When an O atom (of a hydroxyl; neighbours Ga at 2.04 Å (which has 5 O), In at 2.26 Å (5 O), In at 2.42 Å (6 O); H at 0.976 Å; 0.98 Å from the defect) at interstitial H (charge +1; as a hydroxyl; nearest metals Ga at 2.5 Å, In at 2.8 Å, In at 2.9 Å, In at 3.0 Å and In at 3.0 Å) in amorphous InGaZnO4 with a low mass density of 4.75 g cm⁻³ is calculated with HSE06 on r2SCAN geometries (remark: such values missed their lab check; a learned potential made the glass; includes a lasting rearrangement of the glass), the C_Q (e²qQ/h) of ¹⁷O is -5.44 MHz and the asymmetry parameter of the nuclear quadrupole interaction is 0.47. When the metathesis reaction SiH2Cl2 + AlH3 → SiH3Cl + AlH2Cl in the gas phase is calculated with ωB97X-D3(BJ), the reaction entropy change ΔS at 298 K and a pressure of 1 bar is 9.7 J/(mol K) and the zero-point energy correction to the reaction enthalpy is 4.7 kJ mol⁻¹. When wurtzite AlN co-doped with Zn on 2.08% of cation sites and O on 2.08% of anion sites (stress-free, one quasi-random Al47ZnN47O cell) is calculated with r2SCAN+rVV10, the mean BEC of Al perpendicular to c is 2.53 e, the average Born effective charge of Al along the c axis is 2.68 e, the mean BEC of Zn perpendicular to c is 1.74 e, the average Born effective charge of Zn along the c axis is 1.96 e, the mean BEC of N perpendicular to c is -2.52 e and the average Born effective charge of N along the c axis is -2.67 e. We ran r2SCAN-D4//ωB97X-D3(BJ) on dissociative ionization of gaseous SnFCl2 into SnCl2 + F⁺ + 2 e⁻ by electron impact (remark: not checked against measurements) and found that its 0 K thermochemical threshold energy is 20.58 eV. When an N atom (in C6H18N3Zr; bonded to 2 C and Zr) of the adsorbed product of the step O-H* + Zr(NMe2)4 → O-Zr(NMe2)3* + HNMe2 on hydroxyl-terminated wurtzite ZnO(0001) with bridging OH at a surface density of 5.6 nm⁻² (coverage 0.92 per nm²) is calculated with PBEsol ΔSCF on r2SCAN+rVV10 geometries (remark: not checked against measurements; the slab has an unscreened polarization field; the product may have lower forms), the nitrogen 1s binding energy minus that of nitrogen bonded to 2 carbon atoms and one zirconium atom in gaseous Zr(NMe2)4 is -1.76 eV. We ran rev-vdW-DF2 on W(CO) on W(110) (remark: this method missed its lab check) and found that its formation energy relative to W(s), CH4(g), H2O(g) and H2(g) is 1.95 eV. When the (112) face of Rh in Fm-3m, No. 225 (unreconstructed, vicinal to (111)) is calculated with LDA on rescaled PBEsol geometries (remark: not checked against measurements), the work function Φ is 5.25 eV. As measured, Rh (fcc, Fm-3m) has a work function of 4.75 eV (polycrystal). When the reaction [C6H4N3]* + Ru(EtCp)2 → EtCp* + [C6H4N3]Ru(EtCp) (Ru(EtCp)2 = bis(ethylcyclopentadienyl)ruthenium) at a full inhibitor layer of benzotriazole (bound by benzotriazole + OH* → C6H4N3* + H2O; 2.1 per nm²) on non-crystalline SiO2 with 4.1 surface OH groups per square nanometer (1.45 nm² cell, gas at 10 Pa) is calculated with transition-state theory on optB88-vdW//r2SCAN+rVV10 (remark: not checked against measurements; a higher saddle may lie on the way; from a constrained structure, not a true saddle; one patch of a glass that a learned potential made; the slab has a lower form; with estimated vibrations), the log₁₀ of the net reaction rate per surface site (s⁻¹) at 150 °C, side reactions ignored is -41.1, the log₁₀ of the net reaction rate per surface site (s⁻¹) at 250 °C, side reactions ignored is -33.4 and the log₁₀ of the net reaction rate per surface site (s⁻¹) at 350 °C, side reactions ignored is -28.5. We ran transition-state theory on rev-vdW-DF2//r2SCAN+rVV10 (no better than guessing on published processes) on the initial uptake of (cyclopentadienyl)tris(dimethylamido)hafnium after the inhibitor 1,3-dimethylimidazol-2-ylidene (100 Pa; a layer with a one-molecule gap in each cell wherever it stays, which leaves SiO2 with none) on clean tungsten (110) versus OH-terminated amorphous SiO2 (4.1 OH/nm²) (precursor at 10 Pa) (remark: this method missed its lab check on sticking probabilities; first steps on ideal surfaces, not a film's selectivity; one patch of a glass that a learned potential made; the slab has a lower form; this approach missed its lab check on selectivity; uptake on SiO2 may be too high; uptake on W(110) is rough) and found that its log10 of the ratio of the uptake rate on W(110) to that on SiO2 at 150 °C is -5.1, its log10 of the ratio of the uptake rate on W(110) to that on SiO2 at 250 °C is -6.2 and its log10 of the ratio of the uptake rate on W(110) to that on SiO2 at 350 °C is -6.9. We ran optB88-vdW//rev-vdW-DF2 on the reaction CH3C(C)CH3* + O* → CH3C(C)CH2* + OH* on Ru(0001) (remark: not checked against measurements) and found that its reaction energy with each species adsorbed separately is 0.58 eV. We ran r2SCAN ΔSCF on r2SCAN+rVV10 geometries on a surface Zr atom (bonded to 6 O; 1.1 Å below the surface's top heavy atom; one of 4 alike) of bare monoclinic ZrO2(001) (remark: its lab check passed, but had no case like this; the surface is metastable, as it has a lower form; its calibration, in a metal, may not carry over; less sure for a transition metal in a compound) and found that its Zr 3d5/2 binding energy (referenced to the vacuum level, calibrated to one measured line) is 187.10 eV. When an O atom (bonded to 1 In and 3 Zn; 3.05 Å from the defect) (the lower in shift of 2 such) at an O vacancy (charge 0; the missing O was bonded to 1 In and 3 Zn; nearest metals Zn at 1.4 Å, Zn at 1.8 Å, In at 2.0 Å, Zn at 2.5 Å and Zn at 3.1 Å) in amorphous indium-zinc oxide (1:3 In:Zn) is calculated with DFT (r2SCAN) (remark: not checked against measurements; a learned potential made the glass; the structure isn't a minimum in HSE06; with the core hole its sign may differ), the initial-state ΔBE(O 1s) vs. the O mean in the defect-free film is 0.30 eV and the O 1s binding energy shift in the initial-state approximation, relative to the same atom without the defect is 0.11 eV. When the Zn–Te pair (neutral atoms, isolated) (lowest electronic state found, relative to the separate atoms) is calculated with scalar-relativistic Hartree-Fock (remark: not checked against measurements), the E_int at R = 1.3 Å is 43.61 eV, the E_int at R = 1.4 Å is 28.63 eV, the E_int at R = 1.5 Å is 18.87 eV, the E_int at R = 1.6 Å is 12.39 eV, the E_int at R = 1.8 Å is 5.105 eV and the E_int at R = 2 Å is 1.900 eV. When the etch step (*Si)2(*SiF)CF + HF(g) → (*Si)(*SiF)CHF + *SiF (HF breaking the C-Si back bond; C in place of the reacting Si atom) on Si(100)-(2×1), with one F on each dimer atom (1.18 nm² cell) is calculated with HSE06-D3(BJ)//r2SCAN+rVV10 (remark: not checked against measurements), the reactant adsorption energy (negative if bound) is -0.30 eV and the reaction energy ΔEr (product relative to isolated reactants) is -0.78 eV. When the H–Sc pair (neutral atoms, isolated) (lowest electronic state found, relative to the separate atoms) is calculated with scalar-relativistic MP2 (remark: not checked against measurements), the E_int at R = 1.2 Å is 0.786 eV, the E_int at R = 1.3 Å is -0.433 eV and the E_int at R = 1.4 Å is -1.240 eV. When L21 Ni2CuSn (r2SCAN structure) is calculated with r2SCAN with spin–orbit coupling + Boltzmann transport with a constant relaxation time (remark: the same calculation in r2SCAN missed its lab check on Hall coefficients for a constant mean free path; the lattice has imaginary phonons at 295 K in one or more functionals), the ordinary Hall coefficient for ωcτ ≪ 1 at 295 K (RH < 0 for electrons) is 0.279 ×10⁻¹⁰ m³/C.